DFT results

crystal, symmetry, theory, result
Ca5CdSe6, C2/m, r2SCAN+rVV10, zz component of the Cd electric-field-gradient tensor in its principal axis system -0.29 ×10²¹ V/m²; Cd quadrupolar asymmetry parameter ηQ 0.22
AcO3H3, No. 176, r²SCAN, zz component of the H electric-field-gradient tensor in its principal axis system 4.61 ×10²¹ V/m²; H quadrupolar asymmetry parameter ηQ 0.01; magnitude of e²qQ/h at the H site 0.319 MHz; highest ν_NQR(H) 0.240 MHz
Au2YCa, No. 38, r²SCAN, zz component of the Ca electric-field-gradient tensor in its principal axis system 0.94 ×10²¹ V/m²; Ca quadrupolar asymmetry parameter ηQ 0.45; magnitude of e²qQ/h at the Ca site 0.931 MHz; highest ν_NQR(Ca) 0.195 MHz; zz component of the Y electric-field-gradient tensor in its principal axis system 1.08 ×10²¹ V/m²; Y quadrupolar asymmetry parameter ηQ 0.76
UInSrBr6, No. 163, r2SCAN+U, zz component of the Sr electric-field-gradient tensor in its principal axis system 1.28 ×10²¹ V/m²; Sr quadrupolar asymmetry parameter ηQ 0.00; magnitude of e²qQ/h at the Sr site 9.44 MHz; highest ν_NQR(Sr) 1.57 MHz; zz component of the In electric-field-gradient tensor in its principal axis system 0.56 ×10²¹ V/m²; In quadrupolar asymmetry parameter ηQ 0.00
MnSb2O6Se, C2/c, r2SCAN+U, zz component of the Mn electric-field-gradient tensor in its principal axis system -10.5 ×10²¹ V/m²; Mn quadrupolar asymmetry parameter ηQ 0.94; magnitude of e²qQ/h at the Mn site 84.0 MHz; highest ν_NQR(Mn) 22.4 MHz; zz component of the Sb electric-field-gradient tensor in its principal axis system -33.9 ×10²¹ V/m²; Sb quadrupolar asymmetry parameter ηQ 0.26
PuCdF5, No. 15, r2SCAN+U, zz component of the Cd electric-field-gradient tensor in its principal axis system 10.1 ×10²¹ V/m²; Cd quadrupolar asymmetry parameter ηQ 0.19
Zn3LaSi2, No. 12, r²SCAN, zz component of the La electric-field-gradient tensor in its principal axis system 3.64 ×10²¹ V/m²; La quadrupolar asymmetry parameter ηQ 0.79; magnitude of e²qQ/h at the La site 18.1 MHz; highest ν_NQR(La) 3.63 MHz
SnInIr2Sr, No. 129, r²SCAN, zz component of the Sr electric-field-gradient tensor in its principal axis system 2.19 ×10²¹ V/m²; Sr quadrupolar asymmetry parameter ηQ 0.00; magnitude of e²qQ/h at the Sr site 16.1 MHz; highest ν_NQR(Sr) 2.69 MHz; zz component of the In electric-field-gradient tensor in its principal axis system -1.55 ×10²¹ V/m²; In quadrupolar asymmetry parameter ηQ 0.00
NiCo2Ti3, No. 164, r²SCAN, zz component of the Ni electric-field-gradient tensor in its principal axis system 0.06 ×10²¹ V/m²; Ni quadrupolar asymmetry parameter ηQ 0.00; magnitude of e²qQ/h at the Ni site 0.239 MHz; highest ν_NQR(Ni) 0.119 MHz
TaPaIn2O8, No. 65, r²SCAN, zz component of the In electric-field-gradient tensor in its principal axis system -5.91 ×10²¹ V/m²; In quadrupolar asymmetry parameter ηQ 0.15; magnitude of e²qQ/h at the In site 110 MHz; highest ν_NQR(In) 18.3 MHz; zz component of the Pa electric-field-gradient tensor in its principal axis system 66.6 ×10²¹ V/m²; Pa quadrupolar asymmetry parameter ηQ 0.46
RuZrSi, No. 189, r²SCAN, zz component of the Zr electric-field-gradient tensor in its principal axis system -2.17 ×10²¹ V/m²; Zr quadrupolar asymmetry parameter ηQ 0.11; magnitude of e²qQ/h at the Zr site 9.24 MHz; highest ν_NQR(Zr) 2.77 MHz; zz component of the Ru electric-field-gradient tensor in its principal axis system 3.76 ×10²¹ V/m²; Ru quadrupolar asymmetry parameter ηQ 0.20
TlSn2Cl5, I4/mcm, r2SCAN+rVV10, zz component of the Tl electric-field-gradient tensor in its principal axis system 1.16 ×10²¹ V/m²; Tl quadrupolar asymmetry parameter ηQ 0.00; zz component of the Sn electric-field-gradient tensor in its principal axis system 13.4 ×10²¹ V/m²; Sn quadrupolar asymmetry parameter ηQ 0.79
AuNa2, No. 140, r²SCAN, zz component of the Na electric-field-gradient tensor in its principal axis system -1.38 ×10²¹ V/m²; Na quadrupolar asymmetry parameter ηQ 0.10; magnitude of e²qQ/h at the Na site 3.48 MHz; highest ν_NQR(Na) 1.74 MHz
Zn3Rh2Sr, No. 191, r²SCAN, zz component of the Sr electric-field-gradient tensor in its principal axis system 15.3 ×10²¹ V/m²; Sr quadrupolar asymmetry parameter ηQ 0.00; magnitude of e²qQ/h at the Sr site 113 MHz; highest ν_NQR(Sr) 18.8 MHz; zz component of the Rh electric-field-gradient tensor in its principal axis system 2.35 ×10²¹ V/m²; Rh quadrupolar asymmetry parameter ηQ 0.00
C13H13F2IN2, No. 2, r2SCAN+rVV10, zz component of the I electric-field-gradient tensor in its principal axis system 122 ×10²¹ V/m²; I quadrupolar asymmetry parameter ηQ 0.10; magnitude of e²qQ/h at the I site 2029 MHz; highest ν_NQR(I) 608 MHz
CrAl3S6, No. 146, r²SCAN, zz component of the Cr electric-field-gradient tensor in its principal axis system 0.39 ×10²¹ V/m²; Cr quadrupolar asymmetry parameter ηQ 0.01; magnitude of e²qQ/h at the Cr site 1.42 MHz; highest ν_NQR(Cr) 0.708 MHz
Pd3NiHf3As4, No. 6, r²SCAN, zz component of the Ni electric-field-gradient tensor in its principal axis system -2.25 ×10²¹ V/m²; Ni quadrupolar asymmetry parameter ηQ 0.46; magnitude of e²qQ/h at the Ni site 8.81 MHz; highest ν_NQR(Ni) 4.56 MHz
VAgTeO5, No. 14, r²SCAN, zz component of the Te electric-field-gradient tensor in its principal axis system -46.6 ×10²¹ V/m²; Te quadrupolar asymmetry parameter ηQ 0.30
Sc3PSe2, No. 12, r²SCAN, zz component of the P electric-field-gradient tensor in its principal axis system -0.05 ×10²¹ V/m²; P quadrupolar asymmetry parameter ηQ 0.63
Al4Ga3AgCa2, No. 115, r²SCAN, zz component of the Ca electric-field-gradient tensor in its principal axis system -0.83 ×10²¹ V/m²; Ca quadrupolar asymmetry parameter ηQ 0.95; magnitude of e²qQ/h at the Ca site 0.821 MHz; highest ν_NQR(Ca) 0.159 MHz; zz component of the Ag electric-field-gradient tensor in its principal axis system -6.26 ×10²¹ V/m²; Ag quadrupolar asymmetry parameter ηQ 0.00
Tl2Pd3Se2, No. 166, r²SCAN, zz component of the Se electric-field-gradient tensor in its principal axis system -0.97 ×10²¹ V/m²; Se quadrupolar asymmetry parameter ηQ 0.00
Zn17MgCa, No. 160, r²SCAN, zz component of the Ca electric-field-gradient tensor in its principal axis system 0.41 ×10²¹ V/m²; Ca quadrupolar asymmetry parameter ηQ 0.00; magnitude of e²qQ/h at the Ca site 0.409 MHz; highest ν_NQR(Ca) 0.088 MHz; zz component of the Mg electric-field-gradient tensor in its principal axis system 0.29 ×10²¹ V/m²; Mg quadrupolar asymmetry parameter ηQ 0.00
AgCa2Sb, No. 123, r2SCAN+rVV10, zz component of the Sb electric-field-gradient tensor in its principal axis system -14.9 ×10²¹ V/m²; Sb quadrupolar asymmetry parameter ηQ 0.00; magnitude of e²qQ/h at the Sb site 195 MHz; highest ν_NQR(Sb) 58.6 MHz
ZnEuSb2, No. 129, r2SCAN+rVV10, zz component of the Eu electric-field-gradient tensor in its principal axis system 2.04 ×10²¹ V/m²; Eu quadrupolar asymmetry parameter ηQ 0.00; magnitude of e²qQ/h at the Eu site 44.6 MHz; highest ν_NQR(Eu) 13.4 MHz; zz component of the Zn electric-field-gradient tensor in its principal axis system -1.51 ×10²¹ V/m²; Zn quadrupolar asymmetry parameter ηQ 0.00